Q: What does transition-state theory on r²SCAN+rVV10 give for MoCl5 adsorbed on a full inhibitor layer of isopropanol (bound by iPrOH → C3H7O* + ½ H2; 5.0 per nm²) on clean TiN(100) surface (1.78 nm² slab cell, gas phase at 10 Pa) (remark: not checked against measurements; each molecule is taken to wait as the bound ion; the adsorbed precursor is ionized, so this holds only at about one per cell; with estimated vibrations)?
A: The log10(equilibrium coverage) of the molecularly adsorbed species at 400 °C, as a fraction of sites and with reactions neglected is 0.0.

Q: What does r²SCAN+rVV10 give for the reaction NiCp2 → C10H9Ni* + H* (by C-H scission; NiCp2 = bis(cyclopentadienyl)nickel) at a full inhibitor layer of aniline (bound by aniline → C6H6N* + ½ H2; 1.9 per nm²), less one molecule per cell, on clean Ru(0001) (surface cell area 1.57 nm²) (remark: not checked against measurements)?
A: The E(adsorbed products) − E(separated reactants) is -3.61 eV.

Task: estimate the transition-state theory on rev-vdW-DF2//r²SCAN+rVV10 result for the reaction [C2H3O2]* + CoCp(CO)2 → [C2H3O2]Co(C5H5)(CO)* + CO (CoCp(CO)2 = dicarbonyl(cyclopentadienyl)cobalt) at a full inhibitor layer of acetic acid (bound by AcOH + OH* → C2H3O2* + H2O; 0.7 per nm²) on SiOCH model surface of methylated a-SiO2 (2.8 Si-CH3/nm², 1.4 OH/nm²) (1.45 nm² slab cell, gas phase at 10 Pa) (remark: not checked against measurements; one patch of a glass that a learned potential made; the slab may have a lower form; with estimated vibrations).
Answer: log10 of the net rate per site in s⁻¹ at 150 °C, ignoring competing reactions -20.5, log10 of the net rate per site in s⁻¹ at 250 °C, ignoring competing reactions -16.8 and log10 of the net rate per site in s⁻¹ at 350 °C, ignoring competing reactions -14.2

Task: estimate the RPBE//r²SCAN+rVV10 result for the reaction C5H14NSi* → CH2* + C4H12NSi* at a full inhibitor layer of (dimethylamino)trimethylsilane (bound by SiMe3(NMe2) → SiC5H14N* + ½ H2; 1.9 per nm²) on clean Cu(110) (surface cell area 1.08 nm²) (remark: r2SCAN+rVV10 missed its lab check on layers' densities and losses; the products may lie far above their lowest places).
Answer: ΔE_rxn to the adsorbed products 1.33 eV